Computed values

Within HSE06, the (100) surface of PtNi2 (C2/m) (7.7 Å film) (remark: doubtful: it includes the strain energy of another functional's geometry) is found to have an E_surf of 1.57 J/m2.
The (100) surface plane of HfPd₂Cu (Pmmn, orthorhombic) (t_film = 4.5 Å) was studied in PBEsol, where its E_surf equals 1.72 J/m2.
The (100) surface of MnB (Cmcm) (5.8 Å film) was studied in PBEsol, where its E_surf equals 3.91 J/m2.
The (110) surface plane of W₆Ag (C2/m, monoclinic) (t_film = 8.1 Å) was studied in PET-OMat-S (machine-learned potential), where its E_surf equals 3.05 J/m2.
Within r2SCAN+rVV10, the (100) surface plane of K₂MgH₄ (I4/mmm, tetragonal) (t_film = 10.0 Å) (remark: doubtful: it includes the strain energy of another functional's geometry) is found to have an E_surf of 0.47 J/m2.
The (101) surface plane of SrBe₂N₂ (I4/mcm, tetragonal) (t_film = 8.9 Å) was studied in r2SCAN+rVV10, where its E_surf equals 1.52 J/m2.
The (100) surface of YRh2GaSi (P4/nmm) (4.1 Å film) was studied in HSE06 (remark: doubtful: it includes the strain energy of another functional's geometry), where its E_surf equals 1.57 J/m2.
The (112̄0) surface plane of HfPdNiAl (P6̄m2, hexagonal) (t_film = 6.2 Å) was studied in r2SCAN, where its E_surf equals 2.07 J/m2.
Within HSE06, the (100) surface plane of ScW (P4/nmm, tetragonal) (t_film = 11.2 Å) (remark: doubtful: it includes the strain energy of another functional's geometry) is found to have an E_surf of 2.35 J/m2.
The (100) surface plane of ordered CdS₀.₆Te₀.₄ (Imm2, orthorhombic) (t_film = 8.6 Å) was studied in r2SCAN+D3(BJ)-ATM, where its E_surf equals 0.42 J/m2.
Within MACE-MPA-0 (machine-learned potential), the (110) surface plane of PtAuAg₂ (Pmm2, orthorhombic) (t_film = 6.9 Å) is found to have an E_surf of 0.87 J/m2.
The (101) surface plane of CaHf₄Zn₅ (P4/mmm, tetragonal) (t_film = 13.0 Å) was studied in HSE06 (remark: doubtful: it includes the strain energy of another functional's geometry), where its E_surf equals 1.72 J/m2.
The (001) surface plane of Ni₂HfSi (Pmma, orthorhombic) (t_film = 12.1 Å) was studied in PBEsol, where its E_surf equals 2.70 J/m2.
Within HSE03, the (001) surface of Ta2Mn (I4/mmm) (19.3 Å film) (remark: doubtful: it includes the strain energy of another functional's geometry) is found to have an E_surf of 3.35 J/m2.
Within PBEsol, the (001) surface of Zr2CuSi4 (Cmcm) (5.5 Å film) is found to have an E_surf of 2.04 J/m2.
Within HSE06, the (001) surface plane of Y₂GeSb (Cmcm, orthorhombic) (t_film = 8.2 Å) (remark: doubtful: it includes the strain energy of another functional's geometry) is found to have an E_surf of 1.05 J/m2.